r2SCAN+rVV10 run on Cs₆OTe₂ (space group Fm3̄m) finished: energy separation between the two highest valence bands = 0.00 eV
r2SCAN meta-GGA run on Zr₂ON₂ (space group Cc) finished: energy separation between the two highest valence bands = 0.33 eV
r2SCAN+rVV10 run on PbSr₃Br₈ (space group C222) finished: energy separation between the two highest valence bands = 0.49 eV
r2SCAN+rVV10 run on TlLiS (space group P4/nmm) finished: energy separation between the two highest valence bands = 0.33 eV
r2SCAN+rVV10 run on BeS (space group P3̄m1) finished: energy separation between the two highest valence bands = 0.11 eV
r2SCAN meta-GGA run on MgAgTlF₆ (space group P4₂nm) finished: energy separation between the two highest valence bands = 0.00 eV
r2SCAN+U run on C₈H₈N₂Na₂O₁₄U (space group P1̄) finished: energy separation between the two highest valence bands = 0.19 eV
r2SCAN meta-GGA run on CoSrIO₆ (space group P312) finished: energy separation between the two highest valence bands = 0.01 eV
r2SCAN meta-GGA run on SnSr₂ (space group Fm3̄m) finished: energy separation between the two highest valence bands = 0.00 eV
r2SCAN+rVV10 run on BSeF (space group R3m) finished: energy separation between the two highest valence bands = 0.00 eV
r2SCAN+rVV10 run on C₁₄S₄F₈ (space group P2₁/c) finished: energy separation between the two highest valence bands = 0.00 eV
r2SCAN+rVV10 run on C₈H₁₀N₂ (space group P2₁/c) finished: energy separation between the two highest valence bands = 0.07 eV
r2SCAN+rVV10 run on Mg(CH₂N₅)₂·4H₂O (space group P1̄) finished: energy separation between the two highest valence bands = 0.20 eV
r2SCAN+rVV10 run on ordered InI₀.₇₅Cl₀.₂₅ (space group Cmmm) finished: energy separation between the two highest valence bands = 0.16 eV
r2SCAN+rVV10 run on GaI2 (space group C2/m) finished: energy separation between the two highest valence bands = 0.43 eV
r2SCAN meta-GGA run on CdNaF₃ (space group R3c) finished: energy separation between the two highest valence bands = 0.00 eV